First-principles data

Crystal  Symmetry  Case  Functional  Remark  Result  experiment
GaZr2  No. 140  (101) slab, 6.3 Å film  PBEsol  -  workfunction 3.69 eV  -
yttrium sesquioxide  No. 167  (0001) slab, 15.2 Å film  HSE06@PBE  -  computed VBM–CBM gap 3.74 eV  bulk Y2O3 (Ia-3): band gap = 5.6 eV (approximate value)
Ti2NbN3  P-3m1  (10-10) surface, 5.2 Å film  LDA  -  N(E) within ~0.2 eV of EF 0.630 states/eV per atom  -
NbTaO5  No. 11  (010) slab, 5.7 Å film  r2SCAN  doubtful: it includes the strain energy of another functional's geometry  surface energy γ 0.77 J m-2  -